Computed values

Experiment gives Mg3Sb2 (P-3m1) a band gap of 0.8 eV.
Q: What does hybrid DFT (HSE06) give for α-magnesium antimonide?
A: The calculated energy gap is 0.60 eV.